{"formula": "LaAlLu2O6", "sg": "Amm2, no. 38", "xc": "CHGNet 0.3.0 (machine-learned potential)", "B_0 [GPa]": 146}
{"formula": "indium mononitride", "xc": "LDA", "B_0 [GPa]": 148, "experimental value": "bulk modulus = 139 GPa (wurtzite, from measured elastic constants)"}
{"formula": "ordered Hg0.5Zn0.5Te", "sg": "P-4m2, no. 115", "xc": "r2SCAN", "B_0 [GPa]": 45}
{"formula": "Sr2NbZrO6", "sg": "P4/mmm, no. 123", "xc": "MACE-MPA-0 (machine-learned potential)", "B_0 [GPa]": 159}
{"formula": "Fe3Mn", "sg": "R-3m", "xc": "MACE-MPA-0 (machine-learned potential)", "B_0 [GPa]": 128}
{"formula": "Sr4As2O", "sg": "I4/mmm, no. 139", "xc": "PBE", "B_0 [GPa]": 47}
{"formula": "ordered Ge0.9Sn0.1", "sg": "Imm2, no. 44", "xc": "GFN1-xTB (tight binding)", "B_0 [GPa]": 69}
{"formula": "Ti3Si3N8", "sg": "R-3m, no. 166", "xc": "PET-OMat-S+D3(BJ) (machine-learned potential)", "B_0 [GPa]": 249}
{"formula": "Co2PtNi5", "sg": "P4/mmm, no. 123", "xc": "SevenNet-l3i5 (machine-learned potential)", "B_0 [GPa]": 245}
{"formula": "In2AlAs3", "sg": "P-3m1, no. 164", "xc": "PET-OMAD-S (machine-learned potential)", "B_0 [GPa]": 69}
{"formula": "ordered Mn2In0.5Al0.5C", "sg": "P-6m2, no. 187", "xc": "PET-OMat-S (machine-learned potential)", "B_0 [GPa]": 154}
{"formula": "Cs3NbO8", "sg": "I-42m, no. 121", "xc": "PBEsol", "B_0 [GPa]": 30}
{"formula": "SnSi11", "sg": "P3m1, no. 156", "xc": "SevenNet-l3i5 (machine-learned potential)", "B_0 [GPa]": 81}
{"formula": "NaMgNdHg", "sg": "F-43m, no. 216", "xc": "SevenNet-l3i5 (machine-learned potential)", "remark": "not the ground state", "B_0 [GPa]": 37}
{"formula": "ordered Ge0.2Si0.8C", "sg": "I-4, no. 82", "xc": "GFN1-xTB (tight binding)", "B_0 [GPa]": 196}
{"formula": "palladium", "xc": "PBEsol", "B_0 [GPa]": 206, "experimental value": "bulk modulus = 193 GPa (fcc, 298 K, from elastic constants)"}
{"formula": "CuPdSn", "sg": "I4/mmm", "xc": "PET-OMat-S (machine-learned potential)", "B_0 [GPa]": 103}
{"formula": "face-centered cubic cobalt metal", "xc": "PET-OMat-S (machine-learned potential)", "B_0 [GPa]": 169, "experimental value": "bulk modulus = 187 GPa (fcc)"}
{"formula": "L12 Au3Ni", "xc": "PBEsol", "B_0 [GPa]": 184}
{"formula": "LiBaBi", "sg": "P-62m, no. 189", "xc": "PBE", "B_0 [GPa]": 26}
{"formula": "Pd2LiBi", "sg": "Fm-3m, no. 225", "xc": "PBE", "B_0 [GPa]": 79}
{"formula": "tetragonal LiYO2", "sg": "I41/amd", "xc": "PBEsol", "B_0 [GPa]": 106}
{"formula": "TiCoCu2", "sg": "P4mm, no. 99", "xc": "MACE-MPA-0 (machine-learned potential)", "B_0 [GPa]": 158}
{"formula": "C15 HfZn2", "xc": "PBE", "B_0 [GPa]": 111}